Q: What does transition-state theory on HSE06-D3(BJ)//r2SCAN+rVV10 with a CCSD(T) cluster correction give for the reaction O-H* + Si2Cl6 → O-SiCl3* + SiHCl3 (first ligand exchange; SiCl3 = trichlorosilyl) on α-cristobalite SiO2(101) with a single-silanol density of 4.9 nm⁻² (slab area 1.63 nm² per cell) (remark: r2SCAN+rVV10 missed its lab check on barriers; a higher saddle may lie on the way)?
A: The log10 of the gas-surface reaction rate per available site (s⁻¹) at a reactant partial pressure of 1 Torr and 100 °C is -13.5, the log10 of the gas-surface reaction rate per available site (s⁻¹) at a reactant partial pressure of 1 Torr and 200 °C is -10.8, the log10 of the gas-surface reaction rate per available site (s⁻¹) at a reactant partial pressure of 1 Torr and 300 °C is -9.0, the log10 of the gas-surface reaction rate per available site (s⁻¹) at a reactant partial pressure of 1 Torr and 400 °C is -7.7, the decadic logarithm of the unimolecular rate constant (s⁻¹) for reaction of the adsorbed complex at 100 °C is -9.1 and the decadic logarithm of the unimolecular rate constant (s⁻¹) for reaction of the adsorbed complex at 200 °C is -4.6.

Q: What does rev-vdW-DF2 give for the reaction Ru(dmbd)(CO)3* → Ru(dmbd)(CO)2* + CO* on Ru(0001) precovered with 10.1 H per nm² (1.59 nm² cell, dmbd: 2,3-dimethylbutadiene) (remark: this method missed its lab check on clean surfaces' barriers; the search may have missed a lower arrangement of the layer)?
A: The E_a from the adsorbed reactant is 0.16 eV, the transition-state energy referenced to the vapor-phase reactant is -2.96 eV and the change in transition-state energy from the clean surface, with both energies relative to the gas is 0.60 eV.

Q: What does rev-vdW-DF2 give for CC(C)O(ads) on Mo(321)?
A: The shortest C-Mo distance (adsorbate C, surface Mo) is 2.10 Å, the shortest O-Mo distance (adsorbate O, surface Mo) is 2.13 Å, the C–C bond length in the adsorbate is 1.45 Å and the intra-adsorbate C–O bond length is 1.40 Å.

Q: What does harmonic transition-state theory on r2SCAN+rVV10//rev-vdW-DF2 give for the surface reaction AlClI3_ads → AlI3_ads + Cl_ads on CoAl(110), Al/Co termination (remark: the same calculation in rev-vdW-DF2 missed its lab check on barriers; a lower path, on which other bonds change too, may exist; the saddle is mainly another motion than the bond's breaking; the slab's lower magnetic state isn't used)?
A: The log10(k_f/s⁻¹) at 200 °C is 5.4, the log10(k_f/s⁻¹) at 300 °C is 6.6 and the log10(k_f/s⁻¹) at 400 °C is 7.4.

Q: What does PBEsol give for a single Ir adatom on Si(100)-(2×1), with one Cl on each dimer atom (remark: the same calculation in r2SCAN+rVV10 missed its lab check on barriers; the adatom is metastable, as it's lower once it enters or rearranges the surface; it may sink or react before it hops; it lies within the top layers, so is no ordinary adatom)?
A: The second-lowest directional hopping barrier for surface diffusion is 1.643 eV.

Task: estimate the CCSD(T)//ωB97X-D3(BJ) result for the gas-phase dissociation HfHCl → HfH + Cl (remark: not checked against measurements).
Answer: energy required to break the bond at T = 0 K 5.12 eV

Task: estimate the r2SCAN with HSE06 band edges result for interstitial Ni in InN (remark: a lower state may be missing; a further charge may be stable; this method missed its lab check).
Answer: highest stable charge state 2 e and lowest value of q among the stable charge states 1 e

Task: estimate the rev-vdW-DF2 result for the reaction Zn(C2H5)(dmap)* → Zn(dmap)* + C2H5* on Cu(111) (dmap: 1-dimethylamino-2-propoxide) (remark: this method puts whole depositions too far uphill).
Answer: energy of reaction with all species adsorbed separately 0.06 eV

Q: What does ωB97M-V//ωB97X-D3(BJ) give for the gas-phase ionizing electron–GaCl2(OCH2CF3) collision yielding Cl + GaCl(OCH2CF3)⁺ + 2e with the ion in a rearranged structure (remark: not checked against measurements)?
A: The thermodynamic threshold (T = 0 K) is 11.77 eV.

Task: estimate the HISS result for a stack of orthorhombic Hf0.5Zr0.5O2(100) on amorphous Al2O3 (interface index 2) (remark: one small model of the interface; the same calculation in HSE06 missed its lab check).
Answer: valence band offset (VBM of orthorhombic Hf0.5Zr0.5O2 less that of amorphous Al2O3) -0.47 eV and conduction band offset (CBM of amorphous Al2O3 less that of orthorhombic Hf0.5Zr0.5O2) 0.54 eV

Task: estimate the HSE06 on r2SCAN geometries result for an O atom (bonded to 1 In, 1 Ga and 1 Zn; 3.01 Å from the defect) at an O vacancy (charge 0; the missing O was bonded to 2 In and 2 Zn; nearest metals Zn at 1.7 Å, In at 2.2 Å, In at 2.6 Å, Zn at 3.0 Å and Ga at 3.1 Å) in amorphous 1:1:2 indium-gallium-zinc oxide (remark: such values missed their lab check; a learned potential made the glass).
Answer: nuclear quadrupole coupling constant C_Q of ¹⁷O 7.17 MHz

Task: estimate the optB88-vdW//r2SCAN+rVV10 result for an inhibitor layer of trimethoxy(propyl)silane (bound by Si(nPr)(OMe)3 + H* → SiC5H13O2* + CH4O) on β-Si3N4(0001) with surface group densities of 6.0 nm⁻² (OH) and 6.0 nm⁻² (NH) (simulation cell cross-section 1.50 nm²) (remark: r2SCAN+rVV10 missed its lab check on layers' densities and losses; the slab has a lower form; this layer may not form).
Answer: number of molecules per unit area at saturation (until sites run out or further molecules gain over 0.5 eV less than the first) 2.0 molecules per nm²

Task: estimate the RPBE//rev-vdW-DF2 result for SiBr3I* decomposition to SiBr2I* + Br* on the Si termination of C49-TiSi2(021) in the a < c < b cell setting (remark: not checked against measurements; the surface itself rearranges; a bond is so stretched that an adsorbate may be little more than its pieces).
Answer: energy of reaction with all species adsorbed separately -0.69 eV

Q: What does one-shot HSE06 on r2SCAN+rVV10 orbitals and geometries give for a free-standing (110) slab of tetragonal (P42/nmc) HfO2 with 6 cation layers (hkl in the 3.6 × 3.6 × 5.2 Å cell setting, 1 NH3/26 Å² adsorbed on each face) (remark: not checked against measurements; the film left that phase as it relaxed, and what it became depends on the search)?
A: The surface excess energy per unit area relative to the parent crystal and gaseous NH3 at 0 K, averaged over both sides is 0.321 J/m2 and the ΔE vs. bulk m-phase (P21/c) and free NH3 at 0 K is 242.2 meV per cation.

Q: What does PBE0-D3(BJ)//ωB97X-D3(BJ) give for the gas-phase DEA reaction AsO(OH)2 + e⁻ → As(OH)2 + O⁻ (remark: not checked against measurements)?
A: The thermodynamic threshold (T = 0 K) is 2.20 eV.

Task: estimate the r2SCAN result for a Ga atom (bonded to 4 O; 3.73 Å from the defect) at an O vacancy holding one H (charge +1; as H on metal; the missing O was bonded to 1 In, 1 Ga and 2 Zn; nearest metals Zn at 2.0 Å, Zn at 2.0 Å, Ga at 2.2 Å, In at 2.9 Å and Zn at 3.1 Å) in amorphous 2:1:2 indium-gallium-zinc oxide (remark: such values missed their lab check; a learned potential made the glass; includes a lasting rearrangement of the glass).
Answer: ⁷¹Ga quadrupolar coupling constant C_Q -21.0 MHz and electric field gradient asymmetry parameter 0.28